HISS+SOC predicts that the Ta-Mo-Ru-Co compound TaMoRuCo<sub>5</sub> (space group #38) has a theoretical band-gap energy of 0.00 eV.
HSE06 predicts that rock salt InSe (space group #225) has a theoretical band-gap energy of 0.00 eV. Experimentally, InSe (phase not stated) has a band gap of 1.25 eV.
HSE06 predicts that the (100) facet of cesium magnesium bromide Cs<sub>2</sub>MgBr<sub>4</sub> (space group #139) (5.4 Å thin film) has a theoretical band-gap energy of 4.82 eV.
r2SCAN gives the (100) facet of Sr<sub>5</sub>Se<sub>4</sub>Te (space group #87) (19.9 Å thin film) a theoretical band-gap energy of 2.39 eV.
HSE06 gives the (100) facet of Zn<sub>3</sub>SSe<sub>2</sub> (space group #119) (3.9 Å thin film) a theoretical band-gap energy of 3.48 eV.
HSE06 gives the (10-10) facet of Y-Cu-Al compound Y<sub>2</sub>CuAl<sub>3</sub> (space group #194) (14.3 Å thin film) a theoretical band-gap energy of 0.00 eV.
r2SCAN+rVV10 predicts that SnGe<sub>3</sub>Pb<sub>5</sub>C (space group #160) has a theoretical band-gap energy of 0.00 eV.
HSE06 predicts that the Hf-Ag-Zn compound HfAgZn (space group #129) has a theoretical band-gap energy of 0.00 eV.
HSE12s+SOC predicts that the (110) facet of calcium palladium arsenide Ca<sub>3</sub>Pd<sub>2</sub>As<sub>4</sub> (space group #12) (8.1 Å thin film) has a theoretical band-gap energy of 0.00 eV.
LDA predicts that Tl2CdTiO4 (space group I-4) has a theoretical band-gap energy of 2.02 eV.
HSE06 predicts that the (001) facet of magnesium iridium oxide MgIr<sub>2</sub>O<sub>6</sub> (space group #136) (9.3 Å thin film) has a theoretical band-gap energy of 0.00 eV.
r2SCAN gives a (110)-oriented film of Pt-Au-Ga compound PtAuGa<sub>2</sub> (around 9 Å in thickness, indices relative to the ordered structure's axes, outermost Ga exchanged for Al) a theoretical band-gap energy of 0.00 eV.